[r2SCAN+rVV10] C6H7O3F (P1, triclinic): C 2p orbital occupancy per atom = 2.6, occupied C 2p band center relative to the valence band maximum = -5.43 eV, H 1s orbital occupancy per atom = 0.7, occupied H 1s band center relative to the valence band maximum = -5.77 eV, O 2p orbital occupancy per atom = 4.5, occupied O 2p band center relative to the valence band maximum = -3.58 eV
[DFT-r2SCAN] Fe4Rh5 (I4/mmm, tetragonal): cell volume per atom = 13.4 Å^3/atom